formula  space group  functional  result
α-hexaboron monoxide  -  HSE06  calculated least direct gap 2.80 eV
Y2O2Se  I4/mmm  HSE06  calculated least direct gap 3.49 eV; calculated band gap with spin-orbit coupling 2.99 eV
Al4SbAs3  P63mc  HSE06  calculated least direct gap 1.74 eV
Zn<sub>4</sub>Li<sub>6</sub>Si<sub>3</sub>O<sub>13</sub>  P6<sub>3</sub>  HSE06  calculated least direct gap 5.19 eV; density 3.66 g/cm³; energy above competing phases 26 meV/atom
Y7IrO12  R-3  HSE06  calculated least direct gap 4.06 eV; calculated band gap with spin-orbit coupling 3.80 eV; density 5.91 g/cm³; energy above competing phases 3 meV/atom
Ta<sub>2</sub>AcCsO<sub>7</sub>  P4/mmm  HSE06  calculated least direct gap 4.16 eV; calculated band gap with spin-orbit coupling 3.86 eV
AgHgVO4  C2/c  HSE06  calculated least direct gap 2.90 eV
NaPaO3  R-3  HSE06  calculated least direct gap 5.42 eV